DFT results

Calculations on Se replacing As in hexagonal AgAsBa (space group P6₃/mmc) (optimal growth conditions for forming the defect) with r2SCAN+rVV10 with HSE06 band edges yield a defect formation energy E^f for a mid-gap Fermi level of 1.51 eV.
Calculations on Er replacing Ga in orthorhombic gallium sesquioxide (space group Pbcn) (optimal growth conditions for forming the defect) with r2SCAN with HSE06 band edges (remark: further charges may be stable) yield a defect formation energy E^f for a mid-gap Fermi level of 1.73 eV.
With r2SCAN with HSE06 band edges, we obtain for S on O's site in HfZrO4 (space group P21) (site 2a at 0.43 0.14 0.37, in the growth that favours it most) (remark: further charges may be stable) a defect formation energy E^f for a mid-gap Fermi level of 2.25 eV.
Calculations on a Li-on-La antisite in tetragonal La₅Li₅N₁₂Si₄ (space group P4̄b2) (Wyckoff position 2d (0, 0.5, 0.5), growth conditions most favorable for the defect) with r2SCAN with HSE06 band edges (remark: further charges may be stable) yield a defect formation energy E^f for a mid-gap Fermi level of 2.30 eV.
With r2SCAN+rVV10 with HSE06 band edges, we obtain for a Se-site vacancy in orthorhombic Sc₂Se₂Te (space group Immm) (optimal growth conditions for forming the defect) (remark: further charges may be stable) a defect formation energy E^f for a mid-gap Fermi level of 1.65 eV.
Calculations on F vacancy in Sn5(BF4)F9 (space group P21/c) (site 4e at 0.12 0.02 0.5, in the growth that favours it most) with r2SCAN+rVV10 with HSE06 band edges (remark: further charges may be stable) yield a defect formation energy E^f for a mid-gap Fermi level of 0.77 eV.
With r2SCAN+rVV10 with HSE06 band edges, we obtain for a P-site vacancy in triclinic AgBiP₂S₆ (space group P1̄) (2i site, fractional coordinates 0.06, 0.39, 0.93, growth regime where this defect forms most readily) (remark: further charges may be stable) a defect formation energy E^f for a mid-gap Fermi level of 1.25 eV.
Calculations on interstitial H in orthorhombic uranyl dichloride (space group Pnma) (reservoirs: phases into which the host would decompose) with r2SCAN with HSE06 band edges yield a defect formation energy E^f for a mid-gap Fermi level of 0.17 eV.
Calculations on an O-site vacancy in perovskite LaO₃Tm (Wyckoff position 4c at (0.45, 0.25, 0.62), growth conditions giving the defect its lowest formation energy) with r2SCAN with HSE06 band edges (remark: further charges may be stable) yield a defect formation energy E^f for a mid-gap Fermi level of -0.18 eV.
Calculations on N on O's site in Au2(SeO3)2(SeO4) (space group Cmc21) (site 8b at 0.17 0.28 0.54, in equilibrium with the phases into which the crystal would decompose) with r2SCAN+rVV10 with HSE06 band edges (remark: further charges may be stable) yield a defect formation energy E^f for a mid-gap Fermi level of 3.54 eV.
Calculations on an O-site vacancy in weberite-type La₃O₇Ta (Wyck. 16h, x/a = 0.12, y/b = 0.32, z/c = 0.53, allowed chemical potentials that minimize the defect's E_f) with r2SCAN with HSE06 band edges (remark: further charges may be stable; By its imaginary polar vibration the perfect crystal would distort at 0 K, and these numbers are for the undistorted form) yield a defect formation energy E^f for a mid-gap Fermi level of -1.83 eV.
Calculations on S vacancy in Ag2CdSnS4 (space group Pc) (site 2a at 0.37 0.15 1.0, in the growth that favours it most) with r2SCAN+rVV10 with HSE06 band edges (remark: further charges may be stable) yield a defect formation energy E^f for a mid-gap Fermi level of 1.32 eV.
Calculations on Al replacing C in tetragonal B₂₄CMg₂ (space group P4̄n2) (optimal growth conditions for forming the defect) with r2SCAN with HSE06 band edges (remark: further charges may be stable) yield a defect formation energy E^f for a mid-gap Fermi level of 5.80 eV.
Calculations on interstitial Cu in cubic diamond (carbon) (optimal growth conditions for forming the defect) with r2SCAN with HSE06 band edges yield a defect formation energy E^f for a mid-gap Fermi level of 17.19 eV.
Calculations on Li on Zn's site in CdZnSi2P4 (space group I-4) (in the growth that favours it most) with r2SCAN with HSE06 band edges yield a defect formation energy E^f for a mid-gap Fermi level of 0.18 eV.
With r2SCAN with HSE06 band edges, we obtain for F replacing S in kesterite-type Ag₂GeS₄Zn (optimal growth conditions for forming the defect) a defect formation energy E^f for a mid-gap Fermi level of 1.05 eV.
Calculations on an O-site vacancy in xenotime yttrium(III) phosphate (space group I4₁/amd) (optimal growth conditions for forming the defect) with r2SCAN with HSE06 band edges (remark: further charges may be stable) yield a defect formation energy E^f for a mid-gap Fermi level of 1.25 eV.
Calculations on a Ba interstitial in monoclinic barium hexachloroplatinate(IV) (space group C2/c) (reservoirs: phases into which the host would decompose) with r2SCAN+rVV10 with HSE06 band edges (remark: further charges may be stable) yield a defect formation energy E^f for a mid-gap Fermi level of 0.55 eV.
With r2SCAN with HSE06 band edges, we obtain for an Al interstitial in rhombohedral tetraaluminium tricarbide (space group R3̄m) (optimal growth conditions for forming the defect) (remark: further charges may be stable) a defect formation energy E^f for a mid-gap Fermi level of 3.15 eV.
With r2SCAN+rVV10 with HSE06 band edges, we obtain for a Ti-site vacancy in monoclinic GeTe₆Ti (space group C2/m) (optimal growth conditions for forming the defect) (remark: further charges may be stable) a defect formation energy E^f for a mid-gap Fermi level of 1.11 eV.
With r2SCAN+rVV10 with HSE06 band edges, we obtain for O on N's site in LiAl(NH2)4 (space group P21/c) (site 4e at 0.31 0.24 0.02, in equilibrium with the phases into which the crystal would decompose) (remark: further charges may be stable) a defect formation energy E^f for a mid-gap Fermi level of 0.86 eV.
With r2SCAN with HSE06 band edges, we obtain for interstitial H in tetragonal GaNbO₆Sr₂ (space group I4/m) (optimal growth conditions for forming the defect) a defect formation energy E^f for a mid-gap Fermi level of 1.16 eV.
With r2SCAN with HSE06 band edges, we obtain for O vacancy in SrWO4 (space group P4/nbm) (in the growth that favours it most) a defect formation energy E^f for a mid-gap Fermi level of 1.11 eV.
With r2SCAN with HSE06 band edges, we obtain for interstitial H in tetragonal BeMgS₂ (space group I4̄2d) (optimal growth conditions for forming the defect) a defect formation energy E^f for a mid-gap Fermi level of 2.03 eV.